Calculated properties

When I atom loss from gaseous AsHI to form AsH is calculated with B2GP-PLYP-D3(BJ)//ωB97X-D3(BJ) (remark: not checked against measurements), the bond dissociation energy at 0 K is 2.04 eV.

When H atom loss from gaseous MnH(CO)4 to form Mn(CO)4 is calculated with r²SCAN-D4//ωB97X-D3(BJ) (remark: not checked against measurements; a ground state's spin is unsure), the bond dissociation energy at 0 K is 2.70 eV.

When the gas-phase dissociation GeMeCl2 → GeMeCl + Cl is calculated with r²SCAN-D4//ωB97X-D3(BJ) (remark: not checked against measurements), the bond dissociation energy at 0 K is 2.83 eV.

When Cl atom loss from gaseous PtOCl to form PtO is calculated with ωB97M-V//ωB97X-D3(BJ) (remark: not checked against measurements; a ground state's spin is unsure; spin-contaminated), the bond dissociation energy at 0 K is 3.34 eV.

When gas-phase Ni(CO)(PF3) fragmentation yielding Ni(CO) and PF3 is calculated with B2GP-PLYP-D3(BJ)//ωB97X-D3(BJ) (remark: not checked against measurements), the bond dissociation energy at 0 K is 1.77 eV.

We ran ωB97M-V//ωB97X-D3(BJ) on the gas-phase dissociation Mo(NtBu)Me2 → MoMe2 + NtBu (remark: not checked against measurements) and found that its bond dissociation energy at 0 K is 4.42 eV.

We ran ωB97M-V//ωB97X-D3(BJ) on the gas-phase dissociation CF3CH=CF2 → CF2=CH + CF3 (parent molecule: 1,1,3,3,3-pentafluoropropene) (remark: not checked against measurements) and found that its bond dissociation energy at 0 K is 4.84 eV.

When the gas-phase dissociation HfCpCl2 → HfCpCl + Cl is calculated with r²SCAN-D4//ωB97X-D3(BJ) (remark: not checked against measurements; a ground state's spin is unsure), the bond dissociation energy at 0 K is 5.37 eV.

We ran ωB97M-V//ωB97X-D3(BJ) on the gas-phase dissociation VI → V + I (remark: not checked against measurements; includes a large, rough spin-orbit shift; a ground state's spin is unsure) and found that its bond dissociation energy at 0 K is 2.89 eV.

We ran CCSD(T)//ωB97X-D3(BJ) on Br atom loss from gaseous SiClBr2I to form SiClBrI (remark: not checked against measurements) and found that its bond dissociation energy at 0 K is 3.73 eV.

When the gas-phase dissociation SiH(NMe2) → Si(NMe2) + H is calculated with CCSD(T)//ωB97X-D3(BJ) (remark: not checked against measurements), the bond dissociation energy at 0 K is 3.22 eV.

When the gas-phase dissociation SiCl2(NEt2) → SiCl2 + NEt2 is calculated with B2GP-PLYP-D3(BJ)//ωB97X-D3(BJ) (remark: not checked against measurements), the bond dissociation energy at 0 K is 2.33 eV.

We ran r²SCAN-D4//ωB97X-D3(BJ) on gas-phase CF3NF2 fragmentation yielding CF3 and NF2 (parent molecule: pentafluoromethylamine) (remark: not checked against measurements) and found that its bond dissociation energy at 0 K is 2.35 eV.

When the gas-phase dissociation SiMe2(CF3) → SiMe2 + CF3 is calculated with r²SCAN-D4//ωB97X-D3(BJ) (remark: not checked against measurements), the bond dissociation energy at 0 K is 2.81 eV.

We ran r²SCAN-D4//ωB97X-D3(BJ) on the gas-phase dissociation AlMe(OH) → Al(OH) + CH3 (remark: not checked against measurements) and found that its bond dissociation energy at 0 K is 1.53 eV.

When the gas-phase dissociation TiMeCl2 → TiCl2 + CH3 is calculated with PBE0-D3(BJ)//ωB97X-D3(BJ) (remark: not checked against measurements), the bond dissociation energy at 0 K is 2.47 eV.

We ran ωB97M-V//ωB97X-D3(BJ) on O atom loss from gaseous IrOF3 to form IrF3 (remark: not checked against measurements; unsure, as CCSD(T) disagrees) and found that its bond dissociation energy at 0 K is 3.70 eV.

We ran r²SCAN-D4//ωB97X-D3(BJ) on the gas-phase dissociation ZrCpBr3 → ZrBr3 + Cp (remark: not checked against measurements) and found that its bond dissociation energy at 0 K is 4.05 eV.

We ran ωB97M-V//ωB97X-D3(BJ) on gas-phase Y(OH)2 fragmentation yielding Y(OH) and OH (remark: not checked against measurements) and found that its bond dissociation energy at 0 K is 4.85 eV.

We ran ωB97M-V//ωB97X-D3(BJ) on I atom loss from gaseous AlHI2 to form AlHI (remark: not checked against measurements) and found that its bond dissociation energy at 0 K is 3.46 eV.

We ran PBE0-D3(BJ)//ωB97X-D3(BJ) on the gas-phase dissociation ZnH(NH2) → ZnH + NH2 (remark: not checked against measurements) and found that its bond dissociation energy at 0 K is 3.47 eV.

When Cl atom loss from gaseous ReCl3 to form ReCl2 is calculated with PBE0-D3(BJ)//ωB97X-D3(BJ) (remark: not checked against measurements), the bond dissociation energy at 0 K is 3.33 eV.

We ran B2GP-PLYP-D3(BJ)//ωB97X-D3(BJ) on the gas-phase dissociation SnMe3I → SnMe3 + I (remark: not checked against measurements) and found that its bond dissociation energy at 0 K is 3.11 eV.

When the gas-phase dissociation S(O)H → SH + O is calculated with PBE0-D3(BJ)//ωB97X-D3(BJ) (remark: not checked against measurements), the bond dissociation energy at 0 K is 4.24 eV.

We ran B2GP-PLYP-D3(BJ)//ωB97X-D3(BJ) on F atom loss from gaseous FCO to form CO (remark: not checked against measurements) and found that its bond dissociation energy at 0 K is 1.51 eV.

When Cl atom loss from gaseous TiCl(NH3) to form Ti(NH3) is calculated with B2GP-PLYP-D3(BJ)//ωB97X-D3(BJ) (remark: not checked against measurements; a ground state's spin is unsure), the bond dissociation energy at 0 K is 4.76 eV.

We ran r²SCAN-D4//ωB97X-D3(BJ) on gas-phase MgH(OH) fragmentation yielding MgH and OH (remark: not checked against measurements) and found that its bond dissociation energy at 0 K is 4.55 eV.

When the gas-phase dissociation HfCp(NMe2)2 → HfCp(NMe2) + NMe2 is calculated with B2GP-PLYP-D3(BJ)//ωB97X-D3(BJ) (remark: not checked against measurements), the bond dissociation energy at 0 K is 4.08 eV.

We ran B2GP-PLYP-D3(BJ)//ωB97X-D3(BJ) on the gas-phase dissociation Se(SH) → Se + SH (remark: not checked against measurements) and found that its bond dissociation energy at 0 K is 2.63 eV.

When O atom loss from gaseous SeOBr to form SeBr is calculated with r²SCAN-D4//ωB97X-D3(BJ) (remark: not checked against measurements), the bond dissociation energy at 0 K is 4.12 eV.

We ran PBE0-D3(BJ)//ωB97X-D3(BJ) on the gas-phase dissociation n-C3F7I → n-C3F7 + I (parent molecule: heptafluoro-1-iodopropane) (remark: not checked against measurements) and found that its bond dissociation energy at 0 K is 2.10 eV.

We ran ωB97M-V//ωB97X-D3(BJ) on Cl atom loss from gaseous TaCl4I to form TaCl3I (remark: not checked against measurements) and found that its bond dissociation energy at 0 K is 3.46 eV.